{"formula": "CdZn7Te8", "sg": "Cm", "case": "In substituting for Zn (site 6 of 7), 1 in 21", "xc": "LDA", "remark": "doubtful: it includes the strain energy of another functional's geometry", "substitution energy [eV]": 1.15}
{"formula": "wurtzite-stannite Cu2HgSiS4", "case": "Nb-on-Si substitution, 1/4 substitution", "xc": "r2SCAN", "remark": "doubtful: two programs disagree under PBEsol", "net spin moment of the cell [μB]": 1, "largest spin moment on one atom [μB]": 0.518}
{"formula": "HfSnSe2Te2", "sg": "C2/m, monoclinic", "case": "(100)-oriented surface, d_slab = 6.2 Å", "xc": "HSE06", "calculated band gap [eV]": 0.00}
{"formula": "SnZnSSe", "case": "Br-on-Se substitution in a sheet, 25% Br doping", "xc": "TM", "calculated widest gap near the Fermi level [eV]": 0.881, "calculated gap between filled and empty levels [eV]": 0.000}